Within MACE-MPA-0 (machine-learned potential), CdO2Sr [P3121, #152] is found to have a mean atomic volume of 18.7 A^3/atom.